DFT results

| crystal | case | functional | remark | core-level Ti 2p3/2 binding energy (from the vacuum level of the adsorbate-free surface, calibrated to one measured line) [eV] |
|---|---|---|---|---|
| bare anatase-phase TiO2 (101) substrate | surface Ti atom (bonded to 5 O, and to F of the adsorbate; 0.5 Å below the adsorbate-free surface's top heavy atom; one of 2 alike) beside reacted NF3 (split into NO (with O from the slab, with no bond to the surface) and 3 × F (on Ti)), coverage 0.86 per nm² | HSE06 ΔSCF on r2SCAN+rVV10 geometries | its lab check passed, but had no case like this; its calibration, in a metal, may not carry over; other products may be lower; less sure for a transition metal in a compound | 463.96 |